Simulation summary

r2SCAN run on LaScAg2Cd2Sb4 in P3m1 (remark: doubtful: the gap is so narrow that the bands may be inverted) finished: hole mass (harmonic mean over directions) = 0.133 m_e
GAM run on Ca6SbP5 in P31m finished: volume = 25.9 Å³/atom